With r2SCAN meta-GGA, we obtain for wurtzite AlN alloyed with Be and Zr at 8.33% and 8.33% of the cation sites, respectively (σ = 0, Al40Be4Zr4N48 SQS (one configuration), lowest path found for P reversal of 48 f.u., no constraint on the path) (remark: not checked against measurements) a barrier height for polarization switching of 72.2 meV per formula unit.

With r2SCAN+rVV10, we obtain for Hf0.5Zr0.5O2:(Gd,F) in the polar Pca2₁ phase, 12.5% cation-site Gd and 6.25% anion-site F (mechanically free, single SQS configuration Hf14Zr14Gd4O60F4, uniform polarization flip, spacer layers turn polar and polar layers turn into spacers) (remark: not checked against measurements) a barrier height for polarization switching of 78.5 meV per formula unit, a reaction energy of polarization switching, E_final − E_initial, without dopant rearrangement of 55.5 meV per formula unit and a switched charge density along c divided by two (Ps) of 48.2 μC cm⁻².

With DFT (PBEsol), we obtain for the polar Pca2₁ phase of Hf0.5Zr0.5O2 with 6.25 cat.% Ba and 12.5 cat.% Nb (mechanically free, single SQS configuration Hf13Zr13Nb4Ba2O64, uniform polarization flip, spacer layers turn polar and polar layers turn into spacers) (remark: not checked against measurements; another path to the same state is lower) a barrier height for polarization switching of 63.7 meV per formula unit.

With r2SCAN meta-GGA, we obtain for wurtzite AlN with Zn on 16.7% of the cation sites and Zr on 16.7% of the cation sites ((0001) film at +1% biaxial strain, one quasi-random Al32Zn8Zr8N48 cell, lowest unconstrained path found for polarization reversal in 48 formula units) (remark: not checked against measurements) a barrier height for polarization switching of 65.7 meV per formula unit.

Calculations on wz-ZnO with a cation-site Ca concentration of 25% (Zn36Ca12O48 SQS (one configuration), (0001) film strained biaxially by +2%, homogeneous +P to -P or reverse switching through the layered hexagonal structure) with HSE06 on r2SCAN+rVV10 geometries (remark: not checked against measurements) yield a barrier height for polarization switching of 121.0 meV per formula unit.

Calculations on wurtzite AlN alloyed with Be and Ge at 4.17% and 4.17% of the cation sites, respectively (σ = 0, Al44Be2Ge2N48 SQS (one configuration), lowest path found for P reversal of 48 f.u., no constraint on the path) with r2SCAN meta-GGA (remark: not checked against measurements) yield a barrier height for polarization switching of 89.0 meV per formula unit.

Calculations on polar orthorhombic (Pca21) Hf0.5Zr0.5O2 with Sc on 12.5% of the cation sites and Mo on 6.25% of the cation sites (stress-free, one quasi-random Hf13Zr13Sc4Mo2O64 cell, lowest unconstrained path found for polarization reversal in 32 formula units) with r2SCAN meta-GGA (remark: not checked against measurements) yield a barrier height for polarization switching of 23.2 meV per formula unit.

Calculations on polar orthorhombic (Pca21) ZrO2 with Sr on 6.25% of the cation sites and compensating vacancies on 3.12% of the O sites ((111) film at 0% biaxial strain, one quasi-random Zr30Sr2O62 cell, lowest unconstrained path found for polarization reversal in 32 formula units) with HSE06 on r2SCAN+rVV10 geometries (remark: not checked against measurements) yield a barrier height for polarization switching of 34.6 meV per formula unit.

Calculations on wurtzite Al0.75Sc0.25N doped with O (6.25% of anion sites), charge-compensated by cation vacancies (2.08% of cation sites) (film orientation (0001), +3% biaxial strain, single quasi-random Al35Sc12N45O3 supercell, lowest unconstrained path located for switching 48 formula units) with DFT (PBEsol) (remark: not checked against measurements) yield a barrier height for polarization switching of 46.9 meV per formula unit.

With r2SCAN meta-GGA, we obtain for Hf0.5Zr0.5O2 (polar orthorhombic Pca2₁) doped with Er on 6.25% of the cation sublattice and charge-balanced by vacancies on 1.56% of O sites (Hf15Zr15Er2O63 SQS (one configuration), (001) film strained biaxially by +2%, collective polarization reversal, anions crossing the cation planes, Pbcm-mediated) (remark: not checked against measurements) a barrier height for polarization switching of 170.3 meV per formula unit, a reaction energy of polarization switching, E_final − E_initial, without dopant rearrangement of 4.5 meV per formula unit and a switched charge density along c divided by two (Ps) of 71.0 μC cm⁻².

With HSE06 on r2SCAN+rVV10 geometries, we obtain for the polar Pca2₁ phase of HfO2 with 9.38 cat.% La and 9.38 cat.% V (σ = 0, Hf26La3V3O64 SQS (one configuration), lowest path found for P reversal of 32 f.u., no constraint on the path) (remark: not checked against measurements; the polar phase is strongly distorted; the path passes a structure below both polar states) a barrier height for polarization switching of 23.5 meV per formula unit.

With DFT (PBEsol), we obtain for arsenic-substituted Al0.67Sc0.33N in the wurtzite structure at an anion-site concentration of 2.08% (σ = 0, Al32Sc16N47As SQS (one configuration), lowest path found for P reversal of 48 f.u., no constraint on the path) (remark: not checked against measurements) a barrier height for polarization switching of 56.4 meV per formula unit.